First-principles data

W3MoS8 in Pmm2, orthorhombic, +1.6% biaxial strain in the (010) plane | GFN1-xTB (tight binding) | average volume per atom: 17.6 Å^3/atom
Pt2PdNiSi4 in Pm, monoclinic, -1% biaxial strain in the (100) plane | PBEsol | lattice parameter along the a axis: 5.493 Å | b lattice parameter: 3.489 Å | c-axis length: 5.812 Å | ρ_calc: 9.953 g/cm^3 | average nearest-neighbor distance: 2.365 Å | distance from silicon to the closest atom in its first coordination shell: 2.333 Å